Task: estimate the r2SCAN+rVV10 result for hexagonal cesium calcium antimonide (CsCaSb) in P6_3/mmc.
Answer: formation energy from the elements -0.80 eV/atom

Task: estimate the r2SCAN+U result for rhombohedral nickel cobalt titanium oxide (NiCoTi2O6) in R3.
Answer: calculated density 5.03 g/cm3 and decomposition energy (negative if stable) 15 meV per atom

Q: What does r2SCAN meta-GGA give for AlVMo2O6 in R32?
A: The calculated density is 6.03 g/cm3, the decomposition energy (negative if stable) is 53 meV per atom and the energy of cohesion is 6.04 eV/atom.

Task: estimate the DFT (PBE) result for trigonal uranium boride (UB12) in P-3m1.
Answer: formation energy from the elements -0.15 eV/atom
Experiment gives UB12 (Fm-3m) a formation enthalpy of -433.2 kJ/mol (298 K).

Task: estimate the r2SCAN+D4 result for trigonal IrTeI in P-3.
Answer: calculated density 9.00 g/cm3 and decomposition energy (negative if stable) 65 meV per atom

Task: estimate the PBE against the same mixture result for orthorhombic cesium actinium copper selenide (CsAc2CuSe4) in Cmcm (compare: mixture).
Answer: PBE energy relative to the mixture of competing phases -2 meV per atom

Q: What does DFT (PBE) give for tetragonal thallium aluminum iodide (TlAlI4) in I-42m?
A: The formation energy from the elements is -0.72 eV/atom.

Task: estimate the r2SCAN meta-GGA result for cubic copper zinc oxide (Cu2ZnO4) in Fd-3m.
Answer: magnetic moment per atom 0.57 Bohr magnetons per atom